Calculated properties

r2SCAN+rVV10 predicts that hydroxylated m-HfO$_2$(-111) (2.3 nm⁻² terminal OH, 2.3 nm⁻² bridging OH) with 6.1 nm⁻² adsorbed HF (cell area 1.31 nm²) (remark: a rebuilt layer, which a real surface needn't reach; from a provisional projection) has a mean ICOHP per F-Hf bond, added F with 1 Hf neighbors of -5.12 eV and a mean fluorine–hafnium bond order (ICOBI) for added fluorine bound to 1 Hf of 0.55.